Computed values

Q: What does PET-OMat-S (machine-learned potential) give for Al2RhRu [P4/mmm, no. 123]?
A: The G_VRH is 106.9 GPa, the Hill-averaged Young's modulus is 270.4 GPa, the elastic stiffness coefficient c11 is 324.0 GPa, the elastic stiffness coefficient c12 is 121.2 GPa, the elastic stiffness coefficient c13 is 126.3 GPa and the elastic stiffness coefficient c33 is 331.8 GPa.

Q: What does HSE06+D3 give for AsPN2F4 [Cm, no. 8]?
A: The G_VRH is 7.21 GPa, the Hill-averaged Young's modulus is 18.74 GPa, the mixing enthalpy with respect to Cmc21 PNF2 and Cmc21 AsNF2 is 9.240 meV atom⁻¹ and the Hill-averaged Poisson ratio is 0.300.

Task: estimate the HSE06 result for Zn2BeTeSe2 [Cm, no. 8].
Answer: G_VRH 32.34 GPa, Hill-averaged Young's modulus 82.44 GPa, mixing enthalpy with respect to P3m1 BeZn2Te3 and P3m1 BeZn2Se3 17.23 meV atom⁻¹, Hill-averaged Poisson ratio 0.275, polycrystalline P-wave velocity 4.500 km s⁻¹ and S-wave velocity of the polycrystalline material 2.508 km s⁻¹

Task: estimate the PBEsol result for AlVO3 [P21/m, no. 11] (remark: not the ground state).
Answer: G_VRH 67.00 GPa, Hill-averaged Young's modulus 171.7 GPa, largest local spin magnetic moment μ_spin 1.623 Bohr magnetons, Hill-averaged Poisson ratio 0.281, polycrystalline P-wave velocity 7.494 km s⁻¹ and S-wave velocity of the polycrystalline material 4.136 km s⁻¹

Task: estimate the PET-OMat-S (machine-learned potential) result for Cu2NiTi [P4/nmm, no. 129].
Answer: G_VRH 49.70 GPa, Hill-averaged Young's modulus 134.0 GPa, elastic stiffness coefficient c11 177.4 GPa, elastic stiffness coefficient c12 159.2 GPa, elastic stiffness coefficient c13 98.30 GPa and elastic stiffness coefficient c33 255.3 GPa

Q: What does PET-OMat-S (machine-learned potential) give for NiRhTa6 [Pm-3, no. 200]?
A: The G_VRH is 76.43 GPa, the Hill-averaged Young's modulus is 203.2 GPa, the elastic stiffness coefficient c11 is 367.1 GPa, the elastic stiffness coefficient c12 is 114.0 GPa, the elastic stiffness coefficient c44 is 53.86 GPa and the highest phonon frequency at q = 0 for the cell used in the calculation is 250.8 cm-1.

Q: What does MACE-MPA-0 (machine-learned potential) give for Zn6Au8FeMn [I4/mmm, no. 139]?
A: The G_VRH is 17.38 GPa, the Hill-averaged Young's modulus is 49.64 GPa, the highest phonon frequency at q = 0 for the cell used in the calculation is 181.0 cm-1, the mixing enthalpy with respect to P4/mmm MnAu4Zn3 and P4/mmm FeAu4Zn3 is 4.451 meV atom⁻¹, the Hill-averaged Poisson ratio is 0.428 and the polycrystalline P-wave velocity is 3.223 km s⁻¹.

Task: estimate the SevenNet-0 (machine-learned potential) result for Sr2TiRuO6 [Fm-3m].
Answer: G_VRH 71.48 GPa, Hill-averaged Young's modulus 186.1 GPa, elastic stiffness coefficient c11 255.6 GPa, elastic stiffness coefficient c12 106.6 GPa, elastic stiffness coefficient c44 69.54 GPa and Hill-averaged Poisson ratio 0.302

Task: estimate the PBEsol result for Rb2MgCdF6 [Fm-3m].
Answer: G_VRH 33.17 GPa, Hill-averaged Young's modulus 85.34 GPa, elastic stiffness coefficient c11 121.9 GPa, elastic stiffness coefficient c12 39.03 GPa and elastic stiffness coefficient c44 28.58 GPa

Task: estimate the MACE-MPA-0 (machine-learned potential) result for VGaMgS3Se [Cm, no. 8].
Answer: G_VRH 13.71 GPa, Hill-averaged Young's modulus 35.43 GPa, highest phonon frequency at q = 0 for the cell used in the calculation 369.2 cm-1, Hill-averaged Poisson ratio 0.292, polycrystalline P-wave velocity 3.808 km s⁻¹ and S-wave velocity of the polycrystalline material 2.064 km s⁻¹

Q: What does MACE-MPA-0 (machine-learned potential) give for AuAg2S2 [I4/mmm]?
A: The G_VRH is 9.35 GPa, the Hill-averaged Young's modulus is 26.02 GPa, the elastic stiffness coefficient c11 is 92.25 GPa, the elastic stiffness coefficient c12 is 64.66 GPa, the elastic stiffness coefficient c13 is 9.00 GPa and the elastic stiffness coefficient c33 is 52.22 GPa.

Q: What does MACE-MPA-0 (machine-learned potential) give for Ti8In [I4/mmm]?
A: The G_VRH is 42.29 GPa, the Hill-averaged Young's modulus is 112.9 GPa, the elastic stiffness coefficient c11 is 173.6 GPa, the elastic stiffness coefficient c12 is 68.33 GPa, the elastic stiffness coefficient c13 is 102.3 GPa and the elastic stiffness coefficient c33 is 130.4 GPa.

Task: estimate the PET-OMat-S (machine-learned potential) result for TiZr4N5 [R-3m, no. 166].
Answer: G_VRH 135.1 GPa, Hill-averaged Young's modulus 341.3 GPa, elastic stiffness coefficient c11 405.1 GPa, elastic stiffness coefficient c12 142.2 GPa, elastic stiffness coefficient c13 167.9 GPa and elastic stiffness coefficient c33 393.7 GPa

Q: What does PET-OMAD-S (machine-learned potential) give for K4Ag2SbBi [Amm2]?
A: The G_VRH is 10.03 GPa, the Hill-averaged Young's modulus is 25.06 GPa, the highest phonon frequency at q = 0 for the cell used in the calculation is 183.2 cm-1, the Hill-averaged Poisson ratio is 0.249, the polycrystalline P-wave velocity is 2.636 km s⁻¹ and the S-wave velocity of the polycrystalline material is 1.524 km s⁻¹.

Task: estimate the SevenNet-0 (machine-learned potential) result for GaTi4C2As [P-6m2, no. 187].
Answer: G_VRH 64.34 GPa, Hill-averaged Young's modulus 167.6 GPa, elastic stiffness coefficient c11 218.8 GPa, elastic stiffness coefficient c12 97.21 GPa, elastic stiffness coefficient c13 106.3 GPa and elastic stiffness coefficient c33 212.8 GPa

Task: estimate the MACE-MPA-0 (machine-learned potential) result for Ru3Rh2CoAl6 [Immm].
Answer: G_VRH 132.0 GPa, Hill-averaged Young's modulus 326.9 GPa, Hill-averaged Poisson ratio 0.238, polycrystalline P-wave velocity 7.096 km s⁻¹, S-wave velocity of the polycrystalline material 4.159 km s⁻¹ and elastic-constant Debye temperature T_D 580.4 K

Q: What does PET-OMat-S (machine-learned potential) give for In8AuPd6 [R-3, no. 148]?
A: The G_VRH is 28.54 GPa, the Hill-averaged Young's modulus is 77.49 GPa, the elastic stiffness coefficient c11 is 121.1 GPa, the elastic stiffness coefficient c12 is 73.65 GPa, the elastic stiffness coefficient c13 is 65.83 GPa and the elastic stiffness coefficient c33 is 169.4 GPa.

Task: estimate the MACE-MPA-0 (machine-learned potential) result for Bi2PbCaAs2O12 [C2, no. 5].
Answer: G_VRH 39.06 GPa, Hill-averaged Young's modulus 102.0 GPa, highest phonon frequency at q = 0 for the cell used in the calculation 603.2 cm-1, mixing enthalpy with respect to P312 CaBiAsO6 and P312 PbBiAsO6 8.843 meV atom⁻¹, Hill-averaged Poisson ratio 0.306 and polycrystalline P-wave velocity 4.625 km s⁻¹

Task: estimate the MACE-MPA-0 (machine-learned potential) result for Mg8Ni5PdCu2 [P2/m].
Answer: G_VRH 32.51 GPa, Hill-averaged Young's modulus 85.85 GPa, highest phonon frequency at q = 0 for the cell used in the calculation 284.8 cm-1, mixing enthalpy with respect to R-3m Mg4Pd3Cu and R-3m Mg4Ni3Cu 3.997 meV atom⁻¹, Hill-averaged Poisson ratio 0.320 and polycrystalline P-wave velocity 4.935 km s⁻¹

Task: estimate the PET-OMAD-S (machine-learned potential) result for Nb3Al8 [C2/m].
Answer: G_VRH 83.63 GPa, Hill-averaged Young's modulus 203.8 GPa, Hill-averaged Poisson ratio 0.218, polycrystalline P-wave velocity 7.031 km s⁻¹, S-wave velocity of the polycrystalline material 4.220 km s⁻¹ and elastic-constant Debye temperature T_D 552.7 K

Task: estimate the r2SCAN result for InTlAg2S4 [I-4, no. 82].
Answer: G_VRH 13.87 GPa, Hill-averaged Young's modulus 38.45 GPa, mixing enthalpy with respect to I-42d AgInS2 and I-42d AgTlS2 1.872 meV atom⁻¹, Hill-averaged Poisson ratio 0.387, polycrystalline P-wave velocity 3.699 km s⁻¹ and S-wave velocity of the polycrystalline material 1.591 km s⁻¹

Q: What does MACE-MPA-0 (machine-learned potential) give for Cu2Pd8Pt [C2/m]?
A: The G_VRH is 52.96 GPa, the Hill-averaged Young's modulus is 142.7 GPa, the highest phonon frequency at q = 0 for the cell used in the calculation is 191.1 cm-1, the Hill-averaged Poisson ratio is 0.347, the polycrystalline P-wave velocity is 4.365 km s⁻¹ and the S-wave velocity of the polycrystalline material is 2.110 km s⁻¹.

Task: estimate the MACE-MPA-0 (machine-learned potential) result for K2AuAgO4 [Amm2].
Answer: G_VRH 13.78 GPa, Hill-averaged Young's modulus 35.57 GPa, Hill-averaged Poisson ratio 0.290, polycrystalline P-wave velocity 3.214 km s⁻¹, S-wave velocity of the polycrystalline material 1.747 km s⁻¹ and elastic-constant Debye temperature T_D 211.9 K

Task: estimate the PET-MAD-S 1.6 (machine-learned potential) result for Pb7S6Te [R-3m, no. 166].
Answer: G_VRH 25.89 GPa, Hill-averaged Young's modulus 66.84 GPa, elastic stiffness coefficient c11 86.30 GPa, elastic stiffness coefficient c12 30.70 GPa, elastic stiffness coefficient c13 42.89 GPa and elastic stiffness coefficient c33 73.90 GPa